Formula, System, Method, Remark, Quadrupole coupling C_Q of ⁶⁷Zn [MHz], Field-gradient asymmetry η
amorphous InGaZnO4 (cooled at 3 K/ps), "Zn atom (with a share of the trapped electrons; neighbours O at 1.93, 2.05 and 2.20 Å; nearest metal Ga at 2.39 Å; 4.01 Å from the defect) at interstitial H (charge -1; as a hydroxyl; nearest metals Ga at 2.4 Å, Zn at 2.5 Å, Zn at 2.6 Å, In at 2.7 Å and In at 2.8 Å)", HSE06 on r2SCAN geometries, "such values missed their lab check; a learned potential made the glass; metals trap two of the electrons, and in HSE06 such forms are almost never as stable as charge +1; includes a lasting rearrangement of the glass", -26.6, 0.74